| Compound | Space group | System | Method | Remark | Result |
|---|---|---|---|---|---|
| LuYOsAg | F-43m | - | GGA-PBEsol | - | mean atomic volume 20 Å³ per atom |
| BaSe2 | C2/c | (010) surface, 7.2 Å film | DFT-LDA | - | electron affinity χ 3.1 eV |
| cubic SrF2 | Fm-3m | neutral F vacancy, 24-atom cell | GGA-PBEsol | - | calculated largest energy gap near the Fermi level 5.341 eV; calculated electronic gap between occupied and empty levels 0.465 eV |
| Al5Mo | P6_322 | neutral vacancy on the molybdenum sublattice (V_Mo), 48-atom cell | GGA-PBEsol | - | DOS near E_F (about ±0.4 eV) 0.247 states/eV per atom |
| ZrSeTe | P3m1 | sheet, 5 layers | DFT-LDA | doubtful | workfunction 5.2 eV |
| In2SeS | P-3m1 | ultrathin sheet, 2 layers | GGA-PBE | - | electron affinity χ 4.6 eV |
| HfTiC2 | P4/mmm | F substituting for C (next to 2 Hf and 4 Ti), 1 in 16 | SevenNet-0 (machine-learned potential) | - | ΔE_sub -3.8 eV |
| AlAu | P2_1/m | (010) facet, 3.5 Å film | GGA-PBE | - | workfunction 4.2 eV |